IGZO [No. 160], gold substitutional on indium, ordered cell, defect charge +2, defect density 1e20 cm⁻³, relaxation time approximation at 300 K, scattering by free carriers not included; PBEsol (partly with r²SCAN force constants) + T-matrix and Boltzmann transport (remark: the same calculation in r2SCAN missed its lab check on dopants that give free carriers; the defect's scattering is probably a little low; the change in the bonds probably reaches beyond the atoms calculated; the real, disordered material conducts heat much less well); 50% accumulation frequency of the lattice thermal conductivity: 1.4 THz; phonon MFP at 50% thermal conductivity accumulation: 230 nm
3C-carborundum, boron substitutional on carbon, q = -1, defect density 1×10²⁰ cm⁻³, RTA at 300 K, without phonon-carrier scattering; PBEsol (partly with r²SCAN force constants) + T-matrix and Boltzmann transport (remark: the same calculation in r2SCAN missed its lab check on dopants that give free carriers; the defect's scattering is probably a little low; the change in the bonds probably reaches beyond the atoms calculated); 50% accumulation frequency of the lattice thermal conductivity: 4.9 THz; phonon MFP at 50% thermal conductivity accumulation: 690 nm
zinc-blende Ge0.5Si0.5 [No. 216], calcium substitutional on silicon, RTA at 300 K, ordered configuration, 1×10²⁰ cm⁻³ neutral defects, Ca displaced from the lattice site on relaxation; HSE06 (partly with r²SCAN force constants) + T-matrix and Boltzmann transport (remark: the same calculation in r2SCAN missed its lab check; rough, as its electronic state depends on the k-points; the real, disordered material conducts heat much less well; rough, as it relaxed to another structure than r2SCAN's; that move may be an artifact of one k-point; rough, as its distortion may be an artifact of one k-point); 50% accumulation frequency of the lattice thermal conductivity: 1.2 THz; phonon MFP at 50% thermal conductivity accumulation: 330 nm
germanium, lithium at a substitutional site, q = -3, Li relaxed off-site to a vacancy–interstitial-like geometry, no electron–phonon scattering, defect density 1e20 cm⁻³, T = 300 K, relaxation time approximation; PBEsol (partly with r²SCAN force constants) + T-matrix and Boltzmann transport (remark: the same calculation in r2SCAN missed its lab check on dopants that give free carriers; rough, as its electronic state depends on the k-points; the host's gap nearly or wholly closes in this functional; rough, as a distortion around the defect is nearly unstable; the force constants are rough; sensitive to a small gap between the defect's levels); 50% accumulation frequency of the lattice thermal conductivity: 0.65 THz; phonon MFP at 50% thermal conductivity accumulation: 1100 nm
rutile tin(IV) oxide, tantalum substitutional on tin, q = +1, defect density 1×10²⁰ cm⁻³, RTA at 300 K, without phonon-carrier scattering; PBEsol (partly with r²SCAN force constants) + T-matrix and Boltzmann transport (remark: the same calculation in r2SCAN missed its lab check on dopants that give free carriers; the defect's scattering is probably a little low); 50% accumulation frequency of the lattice thermal conductivity: 2.8 THz; phonon MFP at 50% thermal conductivity accumulation: 55 nm
beta-Ga2O3 [C2/m], vacancy on O's site, threefold (two octahedral Ga neighbors) O site, neutral, 1e20 defects/cm³, 300 K, relaxation-time approximation; r²SCAN + T-matrix and Boltzmann transport (remark: this method missed its lab check; a lower structure may have been missed; this charge state may not be the stable one); 50% accumulation frequency of the lattice thermal conductivity: 2.4 THz; phonon MFP at 50% thermal conductivity accumulation: 53 nm
gallium monoarsenide, niobium substitutional on gallium, RTA at 300 K, 1×10^20 uncharged defects per cm³, each with 2 unpaired electrons; HSE06 (partly with r²SCAN force constants) + T-matrix and Boltzmann transport (remark: the same calculation in r2SCAN missed its lab check; leaves out scattering by the defect's spin or reorientation; from a small supercell, whose images affect the defect strongly); 50% accumulation frequency of the lattice thermal conductivity: 1.6 THz; phonon MFP at 50% thermal conductivity accumulation: 180 nm
C [Fd-3m], Pd on C's site, charge -1, 3 unpaired electrons, no free-carrier scattering, 1e20 defects/cm³, 300 K, relaxation-time approximation; HSE06 (partly with r²SCAN force constants) + T-matrix and Boltzmann transport (remark: the same calculation in r2SCAN missed its lab check on dopants that give free carriers; leaves out scattering by the defect's spin or reorientation; from a small supercell, whose images affect the defect strongly); 50% accumulation frequency of the lattice thermal conductivity: 12 THz; phonon MFP at 50% thermal conductivity accumulation: 190 nm
bixbyite diindium trioxide, arsenic interstitial, q = +3, defect density 1×10²⁰ cm⁻³, RTA at 300 K, without phonon-carrier scattering; r²SCAN + T-matrix and Boltzmann transport (remark: this method missed its lab check on dopants that give free carriers; the defect's scattering is probably a little low; rough, as an atom is too loosely held to be harmonic); 50% accumulation frequency of the lattice thermal conductivity: 2.0 THz; phonon MFP at 50% thermal conductivity accumulation: 20 nm
aluminium arsenide, phosphorus substitutional on aluminum, q = +2, defect density 1×10²⁰ cm⁻³, RTA at 300 K, without phonon-carrier scattering; r²SCAN + T-matrix and Boltzmann transport (remark: this method missed its lab check on dopants that give free carriers; the defect's scattering is probably a little low); 50% accumulation frequency of the lattice thermal conductivity: 2.0 THz; phonon MFP at 50% thermal conductivity accumulation: 370 nm
aluminium nitride, gold substitutional on aluminum, q = -2, defect density 1×10²⁰ cm⁻³, RTA at 300 K, without phonon-carrier scattering; HSE06 (partly with r²SCAN force constants) + T-matrix and Boltzmann transport (remark: the same calculation in r2SCAN missed its lab check on dopants that give free carriers; the defect's scattering is probably a little low; may not be converged in the phonon mesh; from a small supercell, whose images affect the defect strongly); 50% accumulation frequency of the lattice thermal conductivity: 5.4 THz; phonon MFP at 50% thermal conductivity accumulation: 93 nm
α-aluminum(III) oxide [No. 167], copper substitutional on aluminum, RTA at 300 K, 1×10^20 uncharged defects per cm³, each with 2 unpaired electrons; HSE06 (partly with r²SCAN force constants) + T-matrix and Boltzmann transport (remark: the same calculation in r2SCAN missed its lab check; leaves out scattering by the defect's spin or reorientation); 50% accumulation frequency of the lattice thermal conductivity: 4.5 THz; phonon MFP at 50% thermal conductivity accumulation: 53 nm